Computed values

Compound; Symmetry; System; Method; EC − ED of the dopant [eV]; Acceptor level position above Ev [eV]; Depth ΔE of the deepest defect level from the closer of Ec and Ev [eV]
Rb2Si3B2O10; I212121, orthorhombic; F on the O site; r²SCAN, against HSE06's band edges; 0.96; 5.77; 0.96